Simulation summary

HSE06@PBE run on ordered Ge0.5Si0.5O2(001) surface (P2_1), 7.0 Å film finished: calculated band gap = 4.64 eV
r2SCAN+rVV10 run on ordered W0.5Mo0.5Se1.5Te0.5, 2D sheet (remark: doubtful) finished: ionization potential = 5.50 eV
PBE run on Hf3ZrO8 (I-42m), neutral O vacancy (next to 1 Hf and 1 Zr), 24-atom cell, from the pure elements finished: defect formation energy = 5.98 eV
PBEsol run on 1T-TiSSe, 2D sheet, 1 layer finished: density of states at the Fermi level = 0.281 states/eV per atom
LDA run on CoPdNi6Ge4Si4 (Cm) (remark: doubtful: it includes the strain energy of another functional's geometry) finished: energy of formation = -0.46 eV per atom
optB88-vdW run on Pt2MoSi3 (Pmc2_1) finished: density of states within about 0.4 eV of the Fermi level = 0.221 states/eV per atom
PBEsol run on GaNbSi2 (P21), (001) surface, 10.0 Å film finished: mean distance to the nearest neighbour = 2.510 Å, distance between the film's outermost nuclei = 9.239 Å, shortest distance between two atoms = 2.445 Å
rSCAN run on ordered Hf0.5Zr0.5SnO4 (P-1) finished: hole mass (harmonic mean over directions) = 1.701 m_e
revPBE run on Ta2BP, (11-20) film, about 8 Å thick (on the ordered crystal's own axes) finished: density of states within about 0.2 eV of the Fermi level = 0.549 states/eV per atom
MACE-MPA-0+D3(BJ) (machine-learned potential) run on Cd2I3Cl (R-3m), neutral Cd vacancy (next to 2 Cl and 4 I), 24-atom cell, from the pure elements finished: defect formation energy = 3.02 eV
PBEsol run on InBr(010) surface (Cmcm), 18.1 Å film finished: mean distance to the nearest neighbour = 2.983 Å, distance between the film's outermost nuclei = 15.48 Å, shortest distance between two atoms = 2.969 Å
PBEsol run on rhombohedral Sb (R-3m), substitutional As dopant, 1.85% As (remark: doubtful: the k-mesh, or the interpolation on it, may be too coarse) finished: density of states within about 0.4 eV of the Fermi level = 0.196 states/eV per atom
PBE run on ordered AlSb0.25As0.75 (P-43m) finished: mean electron mass = 0.13 electron masses
HSEsol run on ordered CdSe0.5Te0.5(11-20) surface (P3m1), 4.4 Å film finished: electron affinity = 3.20 eV
PBE run on ZrGeO4(010) surface (Cmmm), 6.8 Å film finished: mean distance to the nearest neighbour = 1.926 Å, distance between the film's outermost nuclei = 6.164 Å, shortest distance between two atoms = 1.848 Å
PBE run on Ba4F4BrClI2 (I4mm) finished: mean electron mass = 0.50 electron masses
PBE run on AlRbGeO4 (P6_3) finished: lattice constant a = 5.413 Å, lattice constant c = 9.182 Å, density = 3.550 g/cm³, mean distance to the nearest neighbour = 1.950 Å, mean distance from Rb to its 9 nearest neighbours = 3.108 Å
PBEsol run on Ta3CN2 (Imm2) finished: energy of formation = -1.01 eV per atom
LDA run on ZnHg2Te3, slab cut parallel to the (010) plane, about 13 Å thick ({110} on the underlying cubic axes), with S for the outermost Te finished: ionization potential = 5.24 eV
LAK run on AlGa2AsSb2(010) surface (Imm2), 8.6 Å film (remark: doubtful: it includes the strain energy of another functional's geometry) finished: surface energy = 0.59 J/m²
PBEsol run on Hf3C2N(001) surface (Immm), 19.4 Å film finished: surface energy = 4.27 J/m²
PBE run on monoclinic AlGaO3(100) surface (C2/m), 11.5 Å film finished: ionization potential = 6.70 eV
PBE+D3(BJ) run on MoTaSSe3 (P3m1), As-for-Se substitution (site 2 of 3), under +1% of biaxial strain in the (0001) plane, 16.7% As finished: lattice constant a = 3.356 Å, lattice constant c = 12.51 Å, mean distance from the doped site to its 3 nearest neighbours = 2.718 Å, change in volume per atom = 0.438 %
HSE06 run on ordered HfTi2Si0.5Ge0.5O8 (I222) (remark: doubtful: it includes the strain energy of another functional's geometry) finished: energy of mixing from HfTi2GeO8 and HfTi2SiO8 in the C222 structure = -0.294 meV/atom